## amorphous antimony-tellurium (11 at.% Sb and 89 at.% Te)
r²SCAN+rVV10 results
remark: a learned potential made the glass; its conductivities tend to be high
Cahill-Pohl minimum thermal conductivity at 300 K: 0.23 W/mK
high-temperature minimum thermal conductivity (Cahill model): 0.23 W/mK
longitudinal sound velocity vl: 2.19 km s⁻¹
shear wave speed: 1.15 km s⁻¹

## amorphous Ge32Si29Te39
r²SCAN+rVV10 results
remark: a learned potential made the glass; its conductivities tend to be high
Cahill-Pohl minimum thermal conductivity at 300 K: 0.40 W/mK
high-temperature minimum thermal conductivity (Cahill model): 0.41 W/mK
longitudinal sound velocity vl: 3.21 km s⁻¹
shear wave speed: 1.85 km s⁻¹

## amorphous Si23.8Zr7.6P1.7O66.9
r²SCAN+rVV10 results
remark: a learned potential made the glass
Cahill-Pohl minimum thermal conductivity at 300 K: 0.94 W/mK
high-temperature minimum thermal conductivity (Cahill model): 1.0 W/mK
longitudinal sound velocity vl: 5.25 km s⁻¹
shear wave speed: 3.06 km s⁻¹

## amorphous ITO (In:Sn = 51:49)
r²SCAN+rVV10 results
remark: a learned potential made the glass
Cahill-Pohl minimum thermal conductivity at 300 K: 0.93 W/mK
high-temperature minimum thermal conductivity (Cahill model): 1.0 W/mK
longitudinal sound velocity vl: 5.19 km s⁻¹
shear wave speed: 2.58 km s⁻¹